Computed values

Compound & System & Functional & Remark & Result \\
\hline
rutile TiO2 with 2 Zr for Ti in 8 formula units & one quasi-random cell, stress-free, space group P1, the ideal rutile cell's axes a ≤ b, single domain at 0 K and fixed strain & DFT-LDA & the same calculation in r2SCAN+rVV10 missed its lab check; a very soft mode makes the permittivity uncertain along one axis; the cell is polar, so this may be a frozen ferroelectric's response; undoped rutile TiO2 comes out much too soft & average static dielectric constant 188; static dielectric constant along a 209; static relative permittivity along the b axis 248; static k value in the c direction 108 \\
monoclinic (P21/c) Hf0.5Zr0.5O2 with Ca on 3.12% of the cation sites and compensating vacancies on 1.56% of the O sites & clamped to the polar phase's (001) plane at -1% biaxial strain, in its own lowest orientation, one quasi-random Zr16Hf15CaO63 cell & DFT (PBEsol) & not checked against measurements & mean strain-clamped static permittivity, electronic plus ionic 18.7; static permittivity normal to the film at fixed strain, with its long axis along the film's normal and its twofold axis in the film's plane 15.9; orientationally averaged ε_∞ 5.09; minimum principal static dielectric constant (clamped, constant strain) 15.6; intermediate principal static dielectric constant at constant strain 19.9; highest principal static relative permittivity at constant strain 20.6 \\
anatase polymorph of TiO2 with 1 O-site vacancy and substitution of 2 Ti by Sc per 24 formula units & lowest arrangement found, stress-free, space group Pmm2, the ideal anatase cell's axes a ≤ b, single domain at 0 K and fixed strain & DFT (PBEsol) & the same calculation in r2SCAN+rVV10 missed its lab check & average static dielectric constant 50.0; static dielectric constant along a 69.0; static relative permittivity along the b axis 55.2; static k value in the c direction 25.8 \\
tetragonal (P42/nmc) Hf0.25Zr0.75O2 with uncompensated vacancies on 6.25% of the O sites & stress-free, one quasi-random Zr24Hf8O60 cell & r²SCAN+rVV10 & this method missed its lab check & mean strain-clamped static permittivity, electronic plus ionic 51.7; minimum principal static dielectric constant (clamped, constant strain) 19.2; intermediate principal static dielectric constant at constant strain 66.2; highest principal static relative permittivity at constant strain 69.8 \\
ZrO2 in the tetragonal P42/nmc phase with 6.25% anion-site N substitution and compensating vacancies on 3.12% of the O sites & relaxed lattice, Zr32O58N4 simulation cell & HSE06 hybrid DFT & the same calculation in r2SCAN+rVV10 missed its lab check & mean strain-clamped static permittivity, electronic plus ionic 46.2; minimum principal static dielectric constant (clamped, constant strain) 21.4; intermediate principal static dielectric constant at constant strain 52.3; highest principal static relative permittivity at constant strain 65.0 \\
tetragonal (P42/nmc) Hf0.5Zr0.5O2 doped with Mg on 3.12% of the cation sites, with compensating vacancies on 1.56% and uncompensated vacancies on 3.12% of the O sites & σ = 0, single SQS configuration, Zr16Hf15MgO61 & DFT-LDA & the same calculation in r2SCAN+rVV10 missed its lab check; the tetragonal cell is distorted, and is tetragonal only on average; the cell is held, and may deform if free & mean strain-clamped static permittivity, electronic plus ionic 31.9; minimum principal static dielectric constant (clamped, constant strain) 21.5; intermediate principal static dielectric constant at constant strain 36.4; highest principal static relative permittivity at constant strain 37.9 \\
Ba-doped m-HfO2 (P21/c), 3.12 cat% Ba, with 1.56% compensating O vacancies & -2% biaxial strain relative to the polar phase's (111) plane, lowest-energy orientation for this phase, one Hf31BaO63 SQS cell & DFT-LDA & not checked against measurements; the monoclinic phase is strongly distorted & mean strain-clamped static permittivity, electronic plus ionic 25.0; clamped out-of-plane static permittivity, long axis ≈55° and twofold axis ≈55° from the film normal, normal within its acute angle 28.9; orientationally averaged ε_∞ 4.97; minimum principal static dielectric constant (clamped, constant strain) 19.7; intermediate principal static dielectric constant at constant strain 22.1; highest principal static relative permittivity at constant strain 33.0 \\
tetragonal (P42/nmc) ZrO2 with Al on 6.25% of the cation sites, Y on 6.25% of the cation sites and compensating vacancies on 3.12% of the O sites & stress-free, one quasi-random Zr28Al2Y2O62 cell & HSE06 hybrid DFT & the same calculation in r2SCAN+rVV10 missed its lab check; the tetragonal cell is distorted, and is tetragonal only on average & mean strain-clamped static permittivity, electronic plus ionic 32.8; minimum principal static dielectric constant (clamped, constant strain) 25.9; intermediate principal static dielectric constant at constant strain 33.6; highest principal static relative permittivity at constant strain 38.9 \\
TiO2 in the rutile structure with Ti partially replaced by Al and Ta (1 and 1, respectively, in 8 formula units) & Cm symmetry, lowest in energy of the configurations tested, zero-stress cell, axes as in ideal rutile (a ≤ b), single domain at constant strain and 0 K & DFT-LDA & the same calculation in r2SCAN+rVV10 missed its lab check; the cell is polar, so this may be a frozen ferroelectric's response; undoped rutile TiO2 comes out much too soft & average static dielectric constant 106; static dielectric constant along a 112; static relative permittivity along the b axis 112; static k value in the c direction 92.8 \\
monoclinic (P21/c) HfO2 with N on 3.12% of the anion sites and F on 3.12% of the anion sites & relaxed lattice, Hf32O60N2F2 simulation cell & r2SCAN meta-GGA & - & mean strain-clamped static permittivity, electronic plus ionic 17.5; minimum principal static dielectric constant (clamped, constant strain) 14.8; intermediate principal static dielectric constant at constant strain 18.3; highest principal static relative permittivity at constant strain 19.3 \\
Hf0.5Zr0.5O2:(Al,Ta) in the polar Pca2₁ phase, on 6.25% and 6.25% of cation sites respectively & σ = 0, single SQS configuration, Hf14Zr14Al2Ta2O64 & HSE06 hybrid DFT & - & mean strain-clamped static permittivity, electronic plus ionic 24.1; static k value along the long a-axis at fixed strain 19.6; static dielectric tensor component ε_22 at constant strain 26.3; static dielectric constant along the polar c axis at fixed strain 26.3 \\
rocksalt-structured MgO/BeO superlattice with (001) interfaces & 1 and 1 cation planes in turn, stress-free, space group P21, pseudocubic axes a ≤ b, single domain at 0 K and fixed strain & DFT-LDA & not checked against measurements; the rock-salt cell is probably only metastable; r2SCAN+rVV10 misses the rise in permittivity seen in real (Be,Mg)O films & average static dielectric constant 7.69; out-of-plane static dielectric constant 7.57; static dielectric constant along a 7.28; static relative permittivity along the b axis 8.20; static k value in the c direction 7.59 \\
perovskite SrTiO3 with 4 Sn for Ti in 8 formula units & one quasi-random cell, stress-free, space group Cc, pseudocubic axes a ≤ b ≤ c, single domain at 0 K and fixed strain & DFT (PBEsol) & the same calculation in r2SCAN+rVV10 missed its lab check; the cell is polar, so this may be a frozen ferroelectric's response; its symmetry isn't settled; omits the quantum motion that keeps real SrTiO3 non-polar & average static dielectric constant 48.7; static dielectric constant along a 70.8; static relative permittivity along the b axis 37.6; static k value in the c direction 37.6 \\
tetragonal (P42/nmc) HfO2 with Sn on 12.5% of the cation sites & stress-free, one quasi-random Hf28Sn4O64 cell & HSE06 hybrid DFT & the same calculation in r2SCAN+rVV10 missed its lab check; the tetragonal cell is distorted, and is tetragonal only on average & mean strain-clamped static permittivity, electronic plus ionic 36.0; minimum principal static dielectric constant (clamped, constant strain) 17.0; intermediate principal static dielectric constant at constant strain 40.4; highest principal static relative permittivity at constant strain 50.6 \\
t-ZrO2:Gd (P42/nmc) with 12.5% Gd on the cation sublattice and 3.12% charge-compensating V_O on the O sublattice & σ = 0, single SQS configuration, Zr28Gd4O62 & HSE06 hybrid DFT & the same calculation in r2SCAN+rVV10 missed its lab check; the tetragonal cell is distorted, and is tetragonal only on average; the cell is held, and may deform if free & mean strain-clamped static permittivity, electronic plus ionic 35.1; minimum principal static dielectric constant (clamped, constant strain) 30.5; intermediate principal static dielectric constant at constant strain 33.5; highest principal static relative permittivity at constant strain 41.4 \\
rutile (001) TiO2/ZrO2 SL & 7 and 1 cation planes in turn, stress-free, space group Pmna, the ideal rutile cell's axes a ≤ b, single domain at 0 K and fixed strain & DFT (PBEsol) & the same calculation in r2SCAN+rVV10 missed its lab check; undoped rutile TiO2 comes out much too soft & average static dielectric constant 226; out-of-plane static dielectric constant 347; static dielectric constant along a 165; static relative permittivity along the b axis 165; static k value in the c direction 347 \\
Ba-doped polar orthorhombic ZrO2 (Pca2₁) with Ba on 3.12% of cation sites and charge-compensating vacancies on 1.56% of O sites & (001) film, in-plane biaxial strain +3%, a single quasi-random Zr31BaO63 configuration & DFT (PBEsol) & not checked against measurements & mean strain-clamped static permittivity, electronic plus ionic 31.9; static dielectric constant perpendicular to the film plane at constant strain 33.3; orientationally averaged ε_∞ 5.44; static k value along the long a-axis at fixed strain 24.8; static dielectric tensor component ε_22 at constant strain 37.5; static dielectric constant along the polar c axis at fixed strain 33.3 \\
Eu-doped m-HfO2 (P21/c), 6.25 cat% Eu, with 1.56% compensating O vacancies & σ = 0, single SQS configuration, Hf30Eu2O63 & r2SCAN meta-GGA & - & mean strain-clamped static permittivity, electronic plus ionic 17.6; minimum principal static dielectric constant (clamped, constant strain) 14.9; intermediate principal static dielectric constant at constant strain 18.1; highest principal static relative permittivity at constant strain 19.8 \\
polar orthorhombic (Pca21) ZrO2 with Ge on 12.5% of the cation sites, with the dopants filling adjacent cation planes in turn, normal to the polar phase's a axis & stress-free, Zr28Ge4O64 cell & r²SCAN+rVV10 & - & mean strain-clamped static permittivity, electronic plus ionic 24.9; static k value along the long a-axis at fixed strain 20.2; static dielectric tensor component ε_22 at constant strain 25.8; static dielectric constant along the polar c axis at fixed strain 28.6 \\
Ge-substituted rutile TiO2 (1 Ge_Ti per 8-f.u. cell) & epitaxial (110) film fully strained on an IrO2 substrate, monoclinic Cm, parent rutile axes a ≤ b, monodomain, 0 K, strain held fixed & r²SCAN+rVV10 with PBEsol's Born charges and ε∞ & this method missed its lab check; for one orientation of the dopants; the cell is polar, so this may be a frozen ferroelectric's response; undoped rutile TiO2 comes out much too soft & average static dielectric constant 146; zero-frequency dielectric constant for E ⊥ film plane 125; static dielectric constant along a 130; static relative permittivity along the b axis 130; static k value in the c direction 178 \\
BaZrO3 with the perovskite structure & (111)-oriented single-domain C2/c film, misfit strain u_m = 0%, pseudocubic axes ordered a ≤ b ≤ c, 0 K, fixed-strain boundary conditions & DFT-LDA & not checked against measurements; its symmetry isn't settled & average static dielectric constant 49.0; zero-frequency dielectric constant for E ⊥ film plane 47.9; static dielectric constant along a 49.8; static relative permittivity along the b axis 50.2; static k value in the c direction 47.1 \\
rutile (100) TiO2/SnO2 SL & single-domain P2/m phase at 0 K, repeating sequence of 5 and 1 cation layers, strain clamped at the stress-free state, undistorted rutile axes & r²SCAN+rVV10 with PBEsol's Born charges and ε∞ & this method missed its lab check; the rutile cell can't hold a distortion that may lower it; functionals disagree on whether it's polar; undoped rutile TiO2 comes out much too soft & average static dielectric constant 790; out-of-plane static dielectric constant 58.9; static dielectric constant along a 58.9; static relative permittivity along the b axis 119; static k value in the c direction 2200 \\
a (001) superlattice of rutile TiO2 and SiO2 & 7 and 1 cation planes in turn, stress-free, space group C2/m, the ideal rutile cell's axes a ≤ b, single domain at 0 K and fixed strain & DFT (PBEsol) & the same calculation in r2SCAN+rVV10 missed its lab check; undoped rutile TiO2 comes out much too soft & average static dielectric constant 127; out-of-plane static dielectric constant 161; static dielectric constant along a 110; static relative permittivity along the b axis 110; static k value in the c direction 161 \\
polar orthorhombic (Pca21) Hf0.5Zr0.5O2 with uncompensated vacancies on 3.12% of the O sites & (111) film at -2% biaxial strain, one quasi-random Hf16Zr16O62 cell & DFT (PBEsol) & not checked against measurements & mean strain-clamped static permittivity, electronic plus ionic 23.0; static dielectric constant perpendicular to the film plane at constant strain 24.3; orientationally averaged ε_∞ 5.82; static k value along the long a-axis at fixed strain 20.5; static dielectric tensor component ε_22 at constant strain 24.8; static dielectric constant along the polar c axis at fixed strain 23.7 \\